a study of an altermagnet's splitting in HSE06 (with r²SCAN+U's k-mesh correction) predicts that CrMn2Cl6 (No. 58) (remark: from a coarse k-mesh) has a mean altermagnetic splitting in HSE06 of 0.124 eV.

a test of r²SCAN's magnetic order (no splitting calculated) predicts that ZnBeCr4S8 (F-43m) has a mean altermagnetic splitting in HSE06 of 0.000 eV.

a test of r²SCAN's magnetic order (no splitting calculated) gives double perovskite TiCoDy2O6 a mean altermagnetic splitting in HSE06 of 0.000 eV.

a test of r²SCAN+U's magnetic order (no splitting calculated) predicts that LiV2F6 (P42/mnm) has a mean altermagnetic splitting in HSE06 of 0.000 eV.

a test of r²SCAN's magnetic order (no splitting calculated) predicts that Ca2BiIrO6 (R-3) has a mean altermagnetic splitting in HSE06 of 0.000 eV.

a test of r²SCAN's magnetic order (no splitting calculated) predicts that MnLaSbO (No. 129) has a mean altermagnetic splitting in HSE06 of 0.000 eV.

a test of r²SCAN+U's magnetic order (no splitting calculated) predicts that cobalt metaborate (No. 7) has a mean altermagnetic splitting in HSE06 of 0.000 eV.

a test of r²SCAN's magnetic order (no splitting calculated) gives chromic oxide (No. 167) a mean altermagnetic splitting in HSE06 of 0.000 eV.

a study of an altermagnet's splitting in HSE06 (with r²SCAN+U+rVV10's k-mesh correction) predicts that MnBrCl (No. 19) (remark: from a coarse k-mesh) has a mean altermagnetic splitting in HSE06 of 0.057 eV.

a study of an altermagnet's splitting in HSE06 (with r²SCAN+U's k-mesh correction) gives bismuth chromite (No. 161) (remark: from a coarse k-mesh) a mean altermagnetic splitting in HSE06 of 0.042 eV.

a study of an altermagnet's splitting in HSE06 (with r²SCAN+U's k-mesh correction) predicts that cobalt difluoride (No. 205) (remark: from a coarse k-mesh) has a mean altermagnetic splitting in HSE06 of 0.016 eV.

a study of an altermagnet's splitting in HSE06 (with r²SCAN's k-mesh correction) gives ferrous sulfide (No. 150) a mean altermagnetic splitting in HSE06 of 0.068 eV.